Simulation summary

At the r2SCAN+rVV10 level, an antiparallel bilayer of PtSe2 with its upper layer shifted 1/6 of the cell's long diagonal from AbC CbA stacking (sites lettered from the bottom, anions in capitals, AbC AcB is at 1/3) (remark: not checked against measurements) shows an energy relative to AbC AcB stacking of 74.15 meV per unit cell, an interlayer spacing between the facing atomic planes of 3.510 Å and an electrostatic potential step (vacuum above minus below) of 11.3 mV.